Computed values

orthorhombic ordered ReS1.5Te0.5 [Pmn21, No. 31]
functional: r²SCAN+rVV10
electronic DOS in a window of about ±0.4 eV centered on the Fermi energy: 0.745 states/eV per atom

orthorhombic ordered TiGa0.5Al0.5 [Pmm2, No. 25], uniaxial [100] strain of +3%
functional: WC
electronic DOS in a window of about ±0.4 eV centered on the Fermi energy: 0.777 states/eV per atom

monoclinic Pt7IrSi8 [Pm, No. 6], (100) biaxial strain, ε = -3%
functional: r²SCAN
electronic DOS in a window of about ±0.4 eV centered on the Fermi energy: 0.229 states/eV per atom
E_strain: 31.21 meV per atom
average in-plane stress (tensile positive): -11.48 GPa

orthorhombic Mo3PtTe8 [Pmm2, No. 25]
functional: SCAN
electronic DOS in a window of about ±0.4 eV centered on the Fermi energy: 0.363 states/eV per atom

Bi2Sr2MgCu2O8 [I4/mmm], at 6 GPa
functional: r²SCAN+rVV10
remark: doubtful
electronic DOS in a window of about ±0.4 eV centered on the Fermi energy: 0.149 states/eV per atom

rhombohedral Ni4CoSi10 [R-3m, No. 166]
functional: PBEsol
electronic DOS in a window of about ±0.4 eV centered on the Fermi energy: 0.228 states/eV per atom

monoclinic Al2B4N5As [Cm, No. 8]
functional: r²SCAN+rVV10
remark: doubtful: the cells may differ in a second way, such as a distortion that only some of them made, so their differences needn't come from the stated change
electronic DOS in a window of about ±0.4 eV centered on the Fermi energy: 0.049 states/eV per atom

orthorhombic ReMo3S8 [Pmm2, No. 25], ε_biax = +2% in the (010) plane, all other strains zero
functional: GFN1-xTB (tight binding)
remark: doubtful: it relaxed to a cell whose proportions differ from the given one's by over 8%
electronic DOS in a window of about ±0.4 eV centered on the Fermi energy: 0.232 states/eV per atom
E_strain: 7.828 meV per atom
average in-plane stress (tensile positive): 3.462 GPa

monoclinic Mo2HfN3 [Cm, No. 8]
functional: PW91
electronic DOS in a window of about ±0.4 eV centered on the Fermi energy: 0.293 states/eV per atom

monoclinic B3N2As [C2/m, No. 12]
functional: GFN1-xTB (tight binding)
electronic DOS in a window of about ±0.4 eV centered on the Fermi energy: 0.112 states/eV per atom
G_VRH: 77.82 GPa
polycrystalline Young's modulus (Hill): 194.6 GPa

monoclinic ZrGe2SiTe8 [C2/m, No. 12]
functional: LDA
electronic DOS in a window of about ±0.4 eV centered on the Fermi energy: 0.563 states/eV per atom

tetragonal NbZrHf2O8 [P-4m2, No. 115], (110) biaxial strain, ε = -1%
functional: PBEsol
remark: doubtful
electronic DOS in a window of about ±0.4 eV centered on the Fermi energy: 0.258 states/eV per atom

orthorhombic MoPdS4 [Imma, No. 74]
functional: PBEsol
electronic DOS in a window of about ±0.4 eV centered on the Fermi energy: 0.585 states/eV per atom

monoclinic Ni2BaGeAs [C2/m, No. 12], 44% unlike-species pairs, C2/m ordering
functional: LAK
electronic DOS in a window of about ±0.4 eV centered on the Fermi energy: 0.580 states/eV per atom

trigonal Al2Co9Ir [P-3m1, No. 164], at p = 2.5 GPa
functional: PBEsol
electronic DOS in a window of about ±0.4 eV centered on the Fermi energy: 1.173 states/eV per atom
near-E_F spin polarization: -50.12 %
maximum spin magnetic moment on a single atom: 1.689 Bohr magnetons

BaPtGe [P213], on the lattice of BaPtSi
functional: PBE
electronic DOS in a window of about ±0.4 eV centered on the Fermi energy: 0.275 states/eV per atom